potassium trifluoroferrate(II) (KFeF3) (Cmmm) by r2SCAN+U => formation energy -2.8 eV/atom
BaZn2 (Imma) by r2SCAN+rVV10 => formation energy -0.2 eV/atom
LiN (Pmmm) by r2SCAN => formation energy -0.2 eV/atom
Sc2PtAu (P4/mmm) by r2SCAN => formation energy -1.1 eV/atom
SrBiI (Imm2) by r2SCAN+rVV10 => formation energy -1.4 eV/atom
NaYPt2As2 (P63/mmc) by r2SCAN => formation energy -0.9 eV/atom
CaHfRh2 (Fm-3m) by r2SCAN => formation energy -0.6 eV/atom
potassium tetrahydrogallate (KGaH4) (Pnma) by r2SCAN => formation energy -0.3 eV/atom
IrI3F2 (C2/m) by rev-vdW-DF2 => formation energy -0.7 eV/atom
Mg2PtGa (P63/mmc) by r2SCAN => formation energy -0.7 eV/atom
ScTiGe (P4/nmm) by PBEsol => formation energy -0.8 eV/atom
lead monotelluride (PbTe) (P63/mmc) by r2SCAN+rVV10 => formation energy -0.5 eV/atom; vs measured: PbTe (Fm-3m): formation enthalpy = -70.7 kJ/mol, or -0.366 eV/atom (298 K)
actinium sesquioxide (Ac2O3) (P-3m1) by HSE06 => formation energy -3.4 eV/atom
low-temperature monoclinic bismuth orthophosphate by r2SCAN => formation energy -2.1 eV/atom; vs measured: formation enthalpy = -1173 kJ/mol, or -2.026 eV/atom (monoclinic)
Th2PON (I-4m2) by HSE06 => formation energy -2.4 eV/atom
Pd3Ga (I4/mcm) by r2SCAN => formation energy -0.5 eV/atom
KNaMg2F6 (Amm2) by r2SCAN => formation energy -3.5 eV/atom
Li2B2Se5 (C2/c) by r2SCAN => formation energy -0.6 eV/atom
Ca3SnH (Pm-3m) by r2SCAN => formation energy -0.6 eV/atom
Sc3Ir2Si3 (Cmcm) by r2SCAN => formation energy -1.1 eV/atom
barium titanium oxide (BaTiO3) (Cmc21) by r2SCAN => formation energy -3.4 eV/atom; vs measured: BaTiO3 (P4mm): formation enthalpy = -394.8 kcal/mol
OsAsP (Pmn21) by r2SCAN => formation energy -0.4 eV/atom
Sc2Hf2N2S3 (R-3m) by r2SCAN => formation energy -2.0 eV/atom
CaCuSi (P63/mmc) by r2SCAN => formation energy -0.4 eV/atom